DFT results

1. TaC (Fm-3m), H trapped at a vacancy of C, H next to 6 Ta: r2SCAN partial charge on hydrogen from Bader analysis -0.71 e, QTAIM atomic basin volume of H 6.2 Å3